Simulation summary

1. Pm-3m TmIn3(100) on C2/c GdNbO4(110): r2SCAN+rVV10 smallest cross-interface atomic separation 2.16 Å, dipole potential step across the interface 1.82 eV
2. Pd3Sn(111) on top of Ba3SiO5(110): r2SCAN+rVV10 smallest cross-interface atomic separation 2.13 Å, dipole potential step across the interface 2.35 eV
3. PdHg(101) on top of AgAlO2(11-20): r2SCAN+rVV10 smallest cross-interface atomic separation 2.62 Å, dipole potential step across the interface 0.15 eV
4. rock-salt NbN(100) on top of B6As(10-11): r2SCAN+rVV10 smallest cross-interface atomic separation 2.43 Å, dipole potential step across the interface -2.44 eV
5. YPd3(110) on top of CaCrO4(101): r2SCAN+rVV10 smallest cross-interface atomic separation 2.26 Å, dipole potential step across the interface -0.21 eV
6. I4/mcm Zr2Ni(110) on Pnma SnS(100): r2SCAN+rVV10 smallest cross-interface atomic separation 2.44 Å, dipole potential step across the interface -0.91 eV
7. Pt(100) on top of Ca3Ti2O7(100): r2SCAN+rVV10 smallest cross-interface atomic separation 2.12 Å, dipole potential step across the interface 3.68 eV
8. Ni3Se2(10-11) on top of Sb2Te2Se(0001): r2SCAN+rVV10 smallest cross-interface atomic separation 2.66 Å, dipole potential step across the interface 0.22 eV
9. RbGeI3(100) on top of BaZnO2(01-12): r2SCAN+rVV10 smallest cross-interface atomic separation 1.73 Å
10. Nb2C(100) on top of trigonal SiO2(10-10): r2SCAN+rVV10 smallest cross-interface atomic separation 1.81 Å
11. NbFeSb(100) on top of NiO(100): r2SCAN+rVV10 smallest cross-interface atomic separation 1.84 Å, dipole potential step across the interface -0.35 eV
12. Co2FeGa(100) on top of cubic PbTiO3(100): r2SCAN+rVV10 smallest cross-interface atomic separation 1.88 Å, dipole potential step across the interface 0.23 eV